Computed values

Q: What does PET-OMat-S (machine-learned potential) give for the orthorhombic dicobalt phosphide (001) surface (13.1 Å film)?
A: The surface formation energy is 1.82 J m-2.

Task: estimate the r2SCAN result for the GeCSi6 (010) surface (Cm) (3.7 Å film).
Answer: surface formation energy 1.02 J m-2

Task: estimate the MACE-MPA-0+D3(BJ) (machine-learned potential) result for the (10-10) surface of AgRhO2 (P63/mmc) (13.2 Å film).
Answer: surface formation energy 1.18 J m-2

Q: What does MEAM (force field) give for the CoNiAl2 (100) surface (P2_1) (4.6 Å film)?
A: The surface formation energy is 1.44 J m-2.

Q: What does MACE-MPA-0 (machine-learned potential) give for the ordered Ga0.2Al0.8As (11-20) surface (R3m) (6.1 Å film)?
A: The surface formation energy is 0.64 J m-2.

Q: What does Stillinger-Weber (force field) give for the wurtzite zinc selenide (10-10) surface (10.5 Å film)?
A: The surface formation energy is 0.82 J m-2.
Measurements on ZnSe (F-43m) find a surface energy of 0.6 J/m² ((110) face, fracture energy, fracture experiments).

Q: What does SevenNet-0 (machine-learned potential) give for the iron palladium (10-10) surface (R-3m) (4.6 Å film)?
A: The surface formation energy is 1.69 J m-2.

Task: estimate the PET-MAD-S 1.6+D3(BJ) (machine-learned potential) result for the ordered Cd0.2Hg0.8Te (11-20) surface (R3m) (4.6 Å film).
Answer: surface formation energy 0.27 J m-2

Q: What does MACE-MPA-0+D3(BJ) (machine-learned potential) give for the (100) surface of Cd4HgTe5 (Imm2) (4.7 Å film)?
A: The surface formation energy is 0.29 J m-2.

Task: estimate the PBE+D4 result for the (110) surface of GaB2As3 (Cmc21) (16.1 Å film) (remark: doubtful: it includes the strain energy of another functional's geometry).
Answer: surface formation energy 1.13 J m-2

Q: What does PBEsol give for the Ti4CS (100) surface (I-4m2) (8.9 Å film) (remark: doubtful: it includes the strain energy of another functional's geometry)?
A: The surface formation energy is 1.31 J m-2.

Q: What does MACE-MPA-0 (machine-learned potential) give for the GaAlO3 (0001) surface (R-3) (13.4 Å film)?
A: The surface formation energy is 1.01 J m-2.

Task: estimate the MACE-MPA-0 (machine-learned potential) result for the NbWC (11-20) surface (P3m1) (6.2 Å film).
Answer: surface formation energy 2.76 J m-2

Task: estimate the optB88-vdW result for the Sc5InN6 (100) surface (C2/m) (9.6 Å film) (remark: doubtful: it includes the strain energy of another functional's geometry).
Answer: surface formation energy 2.90 J m-2

Task: estimate the WC result for the rhodium (001) surface (Fm-3m) (5.7 Å film) (remark: doubtful: it includes the strain energy of another functional's geometry).
Answer: surface formation energy 2.73 J m-2

Task: estimate the PBEsol result for the 4H-silver (0001) surface (P6_3/mmc) (4.7 Å film).
Answer: surface formation energy 0.97 J m-2
When Ag (Fm-3m) is measured, the mean surface energy is 1.14 J/m².

Task: estimate the PBEsol result for the RhCo (10-10) surface (R-3m) (3.8 Å film) (remark: doubtful: it includes the strain energy of another functional's geometry).
Answer: surface formation energy 2.89 J m-2

Q: What does SevenNet-0 (machine-learned potential) give for the MgBi2TiO6 (11-20) surface (R-3) (5.6 Å film)?
A: The surface formation energy is 0.34 J m-2.

Task: estimate the SevenNet-0+D3(BJ) (machine-learned potential) result for the (001) surface of moganite (silica) (13.7 Å film).
Answer: surface formation energy 2.22 J m-2
As measured, SiO2 (phase not stated) has a mean surface energy of 0.3 J/m².

Q: What does PBE give for the NiAl2 (010) surface (P2_1/m) (5.6 Å film)?
A: The surface formation energy is 1.11 J m-2.

Q: What does MACE-MPA-0 (machine-learned potential) give for the HfNb2CN2 (10-10) surface (P-3m1) (10.9 Å film)?
A: The surface formation energy is 2.16 J m-2.

Q: What does r2SCAN give for the hcp indium (0001) surface (P6_3/mmc) (10.5 Å film)?
A: The surface formation energy is 0.33 J m-2.
In experiments on In (I4/mmm), the mean surface energy is 0.63 J/m² (generally measured just below melting point).

Q: What does PBEsol give for the YAuZn4 (11-20) surface (P6/mmm) (4.4 Å film) (remark: doubtful: it includes the strain energy of another functional's geometry)?
A: The surface formation energy is 1.58 J m-2.

Task: estimate the PBE result for the (111) surface of vacancy-ordered double perovskite potassium hexabromoplatinate(IV) (12.2 Å film).
Answer: surface formation energy 0.05 J m-2